First-principles data

Calculations on the reaction 1/2 H2(g) → H(surface) on initially unpassivated 4H-SiC(11-20) with 14.9 nm⁻² adsorbed H (surface area of 1.07 nm² per cell) with rev-vdW-DF2//r2SCAN+rVV10 (remark: r2SCAN+rVV10 missed its lab check on metals) yield a cumulative average reaction energy up to this coverage, starting from zero of -1.21 eV and a coverage-averaged reaction energy, 11.2 nm⁻² → this coverage of -1.22 eV.
With HSE06//r2SCAN+rVV10, we obtain for the reaction HCl(g) → HCl(surface, split or whole) on Ge(110):H with one H on every top-layer Ge atom, after uptake of 1.5 HCl per nm² (surface area of 1.36 nm² per cell) (remark: r2SCAN+rVV10 missed its lab check on metals; a rebuilt layer, which a real surface needn't reach) a cumulative average reaction energy up to this coverage, starting from zero of -0.07 eV and a coverage-averaged reaction energy, 0.7 nm⁻² → this coverage of -0.23 eV.
Calculations on the reaction H(g) → H(surface) on ZrN(100) + 2.4 H/nm² (adsorbed on the bare surface) (surface area of 0.84 nm² per cell) with rev-vdW-DF2//r2SCAN+rVV10 (remark: not checked against measurements) yield a cumulative average reaction energy up to this coverage, starting from zero of -2.47 eV.
With RPBE//r2SCAN+rVV10, we obtain for the reaction 1/2 H2(g) → H(surface) on GaAs(110) + 17.7 H/nm² (adsorbed on the bare surface) (surface area of 1.35 nm² per cell) (remark: r2SCAN+rVV10 missed its lab check on metals; a rebuilt layer, which a real surface needn't reach) a cumulative average reaction energy up to this coverage, starting from zero of 0.21 eV and a coverage-averaged reaction energy, 13.3 nm⁻² → this coverage of 0.43 eV.